Mg3NiO4 [Pm-3m]
functional: r²SCANh
calculated band gap: 4.52 eV

MgMoN2 [P6_3/mmc]
functional: GW (G₀W₀@r²SCAN)
calculated band gap: 1.27 eV

potassium tetrathiomolybdate [Pnma]
functional: HSE06 hybrid DFT
calculated band gap: 2.09 eV

Na3BS3 [C2/c]
functional: r²SCAN+rVV10
calculated band gap: 2.92 eV